Simulation summary

RPBE gives SiC [P63mc, no. 186] (4H polytype, in uniaxial strain normal to (10-10), lateral lattice held) a true stress σ at a tensile strain of 16.7% of 46.5 GPa, a true stress σ at a tensile strain of 18% of 46.5 GPa, a true stress σ at a tensile strain of 18.8% of 45.2 GPa, a true stress σ at a tensile strain of 19.5% of 44.3 GPa and a true stress σ at a tensile strain of 21% of 39.0 GPa.
DFT-r2SCAN gives Ta [Im-3m] (in tension along [111], other stresses relaxed) a true stress σ at a tensile strain of 1% of 1.97 GPa, a true stress σ at a tensile strain of 2.5% of 4.98 GPa, a true stress σ at a tensile strain of 5% of 9.43 GPa, a true stress σ at a tensile strain of 7.5% of 12.1 GPa and a true stress σ at a tensile strain of 8.8% of 12.3 GPa.
DFT-PBEsol predicts that InP [F-43m] (in tension along [210], other stresses relaxed) has a true stress σ at a tensile strain of 15% of 9.74 GPa, a true stress σ at a tensile strain of 17.5% of 10.7 GPa, a true stress σ at a tensile strain of 20% of 11.2 GPa, a true stress σ at a tensile strain of 21% of 11.3 GPa and a true stress σ at a tensile strain of 22.5% of 11.3 GPa.
RPBE predicts that WC (tungsten carbide) [P-6m2, no. 187] (WC-type structure, in tension along [2-1-10], other stresses relaxed) has a true stress σ at a tensile strain of 30% of 59.1 GPa.
RPBE gives AlN [P63mc] (wurtzite structure, in uniaxial strain normal to (10-10), lateral lattice held) a true stress σ at a tensile strain of 17.2% of 39.7 GPa, a true stress σ at a tensile strain of 18% of 39.5 GPa, a true stress σ at a tensile strain of 19.5% of 38.5 GPa and a true stress σ at a tensile strain of 21% of 34.7 GPa.
DFT-r2SCAN predicts that NiSi (nickel silicide) [Pnma, no. 62] (MnP-type structure, axes b < a < c, in tension along [101], other stresses relaxed) (remark: not well converged with the k-mesh, so an early peak may not be real; past the peak, where the crystal may have given way) has a true stress σ at a tensile strain of 4.1% of 5.60 GPa.
RPBE gives TaN (tantalum nitride) [P-6m2, no. 187] (WC-type structure, under a constant hydrostatic tension of 2 GPa, in tension along [0001], other stresses relaxed, stress and strain counted from the hydrostatic state) a true stress σ at a tensile strain of 1% of 6.99 GPa, a true stress σ at a tensile strain of 2.5% of 16.9 GPa, a true stress σ at a tensile strain of 5% of 31.8 GPa, a true stress σ at a tensile strain of 7.5% of 45.1 GPa, a true stress σ at a tensile strain of 10% of 56.8 GPa and a true stress σ at a tensile strain of 12.5% of 67.0 GPa.
DFT-PBEsol predicts that Ge [Fd-3m, no. 227] (under a constant hydrostatic tension of 2 GPa, in tension along [111], other stresses relaxed, stress and strain counted from the hydrostatic state) has a true stress σ at a tensile strain of 1% of 1.25 GPa, a true stress σ at a tensile strain of 2.5% of 2.99 GPa, a true stress σ at a tensile strain of 5% of 5.65 GPa, a true stress σ at a tensile strain of 7.5% of 7.85 GPa, a true stress σ at a tensile strain of 10% of 9.50 GPa and a true stress σ at a tensile strain of 12.5% of 10.6 GPa.
RPBE gives BAs [F-43m] (in tension along [111], other stresses relaxed) a true stress σ at a tensile strain of 14.3% of 24.8 GPa, a true stress σ at a tensile strain of 15% of 24.7 GPa, a true stress σ at a tensile strain of 16.2% of 24.1 GPa and a true stress σ at a tensile strain of 17.5% of 22.6 GPa.
DFT-r2SCAN gives TiN [Fm-3m] (in tension along [111], other stresses relaxed) (remark: past the first instability in r2SCAN) a true stress σ at a tensile strain of 17.5% of 69.2 GPa, a true stress σ at a tensile strain of 20% of 76.8 GPa, a true stress σ at a tensile strain of 22.5% of 83.7 GPa, a true stress σ at a tensile strain of 25% of 89.9 GPa, a true stress σ at a tensile strain of 27.5% of 95.4 GPa and a true stress σ at a tensile strain of 30% of 100.2 GPa.
RPBE predicts that SiO2 [P3121, no. 152] (α-quartz structure, in tension along [10-1-1], other stresses relaxed) (remark: the structure may change to another form before the highest stress; the indices depend on the axes' setting, which may be turned 180° about c from the usual one) has a true stress σ at a tensile strain of 12.5% of 19.7 GPa, a true stress σ at a tensile strain of 15% of 24.5 GPa, a true stress σ at a tensile strain of 17.5% of 29.2 GPa, a true stress σ at a tensile strain of 20% of 33.6 GPa, a true stress σ at a tensile strain of 22.5% of 37.4 GPa and a true stress σ at a tensile strain of 25% of 40.5 GPa.
DFT-PBEsol gives an ordered alloy with C on 1 of 8 As sites in GaAs [F-43m] (neutral Ga8As7C cell of symmetry F-43m, in tension along [111], other stresses relaxed) a true stress σ at a tensile strain of 1% of 1.12 GPa, a true stress σ at a tensile strain of 2.5% of 2.83 GPa, a true stress σ at a tensile strain of 5% of 5.51 GPa, a true stress σ at a tensile strain of 7.5% of 8.01 GPa, a true stress σ at a tensile strain of 10% of 10.2 GPa and a true stress σ at a tensile strain of 12.5% of 11.6 GPa.
DFT-PBEsol gives LiTaO3 [R3c] (LiNbO3-type structure, in uniaxial strain normal to (11-20), lateral lattice held) a true stress σ at a tensile strain of 15% of 11.8 GPa and a true stress σ at a tensile strain of 18% of 11.2 GPa.
RPBE gives Mo [Im-3m] (in uniaxial strain normal to (100), lateral lattice held) a true stress σ at a tensile strain of 1.2% of 5.12 GPa, a true stress σ at a tensile strain of 3% of 12.1 GPa, a true stress σ at a tensile strain of 6% of 21.8 GPa and a true stress σ at a tensile strain of 9% of 29.4 GPa.
DFT-PBEsol gives WSi2 (tungsten silicide) [I4/mmm, no. 139] (C11b structure, under a constant hydrostatic pressure of 8 GPa, in tension along [001], other stresses relaxed, stress and strain counted from the hydrostatic state) a true stress σ at a tensile strain of 1% of 5.57 GPa, a true stress σ at a tensile strain of 2.5% of 13.0 GPa, a true stress σ at a tensile strain of 5% of 23.1 GPa and a true stress σ at a tensile strain of 7.5% of 30.8 GPa.
DFT-r2SCAN predicts that Cu [Fm-3m] (under a constant hydrostatic tension of 2 GPa, in tension along [100], other stresses relaxed, stress and strain counted from the hydrostatic state) has a true stress σ at a tensile strain of 1% of 0.83 GPa, a true stress σ at a tensile strain of 2.5% of 2.19 GPa, a true stress σ at a tensile strain of 5% of 4.71 GPa, a true stress σ at a tensile strain of 7.5% of 7.37 GPa and a true stress σ at a tensile strain of 10% of 10.0 GPa.